{"compound": "Ba2CaP2", "space_group": "No. 14", "method": "r²SCAN+rVV10", "heat of formation [eV/atom]": -1.31}
{"compound": "La2(CN2)NCl", "space_group": "Cmmm", "method": "r²SCAN", "heat of formation [eV/atom]": -1.60}
{"compound": "Sr2FePdO6", "space_group": "No. 148", "method": "r²SCAN+U", "heat of formation [eV/atom]": -1.94}
{"compound": "Ta3O7F", "space_group": "Cmmm", "method": "r²SCAN", "heat of formation [eV/atom]": -3.16}
{"compound": "W5Ge3", "space_group": "No. 140", "method": "r²SCAN", "heat of formation [eV/atom]": 0.23}
{"compound": "La3WO6(BO3)", "space_group": "No. 173", "method": "r²SCAN", "heat of formation [eV/atom]": -3.32}
{"compound": "kuksite (Pb3Zn3(TeO6)(PO4)2)", "method": "r²SCAN", "heat of formation [eV/atom]": -1.83}
{"compound": "ZnMnCr4S8", "space_group": "F-43m", "method": "r²SCAN", "heat of formation [eV/atom]": -1.09}
{"compound": "CsHS2O7", "space_group": "No. 2", "method": "r²SCAN", "heat of formation [eV/atom]": -1.52}
{"compound": "SnTe2", "space_group": "No. 164", "method": "r²SCAN+rVV10", "heat of formation [eV/atom]": -0.14}
{"compound": "B1 HoAs", "method": "r²SCAN", "heat of formation [eV/atom]": -1.81, "experiment": "formation enthalpy -72 kcal/mol (298 K)"}
{"compound": "CrSnSbO6", "space_group": "No. 102", "method": "r²SCAN+U", "heat of formation [eV/atom]": -1.99}
{"compound": "CaBiO(PO4)", "space_group": "P-1", "method": "r²SCAN", "heat of formation [eV/atom]": -2.52}
{"compound": "Ca3La4O9", "space_group": "R3", "method": "r²SCAN", "heat of formation [eV/atom]": -3.32}
{"compound": "Sr3AgPtO6", "space_group": "No. 167", "method": "r²SCAN", "heat of formation [eV/atom]": -1.98}
{"compound": "Ca3Ga2Ge3O12 garnet", "method": "r²SCAN", "heat of formation [eV/atom]": -2.47}
{"compound": "NdTe2", "space_group": "No. 129", "method": "r²SCAN+rVV10", "heat of formation [eV/atom]": -1.49}
{"compound": "BaGeF6", "space_group": "No. 166", "method": "r²SCAN", "heat of formation [eV/atom]": -3.37}
{"compound": "zinc blende InSb", "method": "r²SCAN+rVV10", "heat of formation [eV/atom]": -0.20, "experiment": "formation enthalpy -30.5 kJ/mol (298.15 K)"}
{"compound": "CuWO4", "space_group": "No. 2", "method": "r²SCAN", "heat of formation [eV/atom]": -1.75, "experiment": "formation enthalpy -1105 kJ/mol (298 K)"}
{"compound": "CsKHfO3", "space_group": "No. 63", "method": "r²SCAN", "heat of formation [eV/atom]": -2.72}
{"compound": "NiSnTeO6", "space_group": "No. 163", "method": "r²SCAN+U", "heat of formation [eV/atom]": -1.45}
{"compound": "CaBiO(CO3)F", "space_group": "Pcca", "method": "r²SCAN", "heat of formation [eV/atom]": -2.29}
{"compound": "NiMoF6", "space_group": "R-3", "method": "r²SCAN+U", "heat of formation [eV/atom]": -2.58}